DFT results

nickel monoaluminide (110) deposited on Co-terminated cobalt monosilicide (111)
functional: r²SCAN+rVV10
reversible work per unit area to separate the interface into two free surfaces: 3.06 J m-2
min(W_sep, 2γ_metal): 3.06 J m-2
contact angle: 58 °
interfacial separation: 1.53 angstrom

interface of barium stannate with strontium hafnate, (001) orientation, at the in-plane lattice constant of NdScO3
functional: a dielectric-dependent hybrid + spin-orbit coupling
remark: this method failed a lab check: barrier for electrons
barrier height for electrons going from BaSnO3 to SrHfO3: 2.863 eV

Zr9S2(110) on top of praseodymium dihydride (110)
functional: r²SCAN+rVV10
work per unit area to separate the interface into two free surfaces: 2.09 J m-2
minimum atom–atom distance between film and substrate: 2.04 angstrom
Φ(Zr9S2) − Φ(PrH2): 1.65 eV

gold on a 4H-SiC(0001) substrate
functional: r²SCAN with HSE06 band edges
remark: this method failed its lab check
Ec − EF at the interface: 1.72 eV
EF − Ev at the interface: 1.41 eV
measured: Au on SiC (3C): Schottky barrier for electrons 1.39 eV (film, (111) face, 5 um radius diode, grown on 4H-SiC, I-V by C-AFM); Au on SiC (4H): Schottky barrier for holes 1.57 eV (300 K, p-type, I-V)

thallium(0001) deposited on TaN-terminated ε-TaN-structured tantalum nitride (0001)
functional: r²SCAN+rVV10
reversible work per unit area to separate the interface into two free surfaces: 1.17 J m-2
min(W_sep, 2γ_metal): 0.94 J m-2
contact angle: 0 °
interfacial separation: 2.52 angstrom

interface of lanthanum scandate with K0.5Ag0.5Ta0.25Nb0.75O3, (001) orientation, at the in-plane lattice constant of K0.5Ag0.5Ta0.25Nb0.75O3
functional: a dielectric-dependent hybrid + spin-orbit coupling
remark: this method failed a lab check: barrier for electrons
barrier height for electrons going from LaScO3 to K0.5Ag0.5Ta0.25Nb0.75O3: -3.046 eV

P2/c MgWO4(010) on P-31m CaSb2O6(11-20)
functional: r²SCAN+rVV10
work per unit area to separate the interface into two free surfaces: 1.38 J m-2
minimum atom–atom distance between film and substrate: 1.93 angstrom
interface dipole barrier: -0.90 eV

titanium dioxide (100) (P42/mnm) on top of potassium hydride (100)
functional: r²SCAN+rVV10
work per unit area to separate the interface into two free surfaces: 0.26 J m-2
minimum atom–atom distance between film and substrate: 2.79 angstrom
interface dipole barrier: 1.41 eV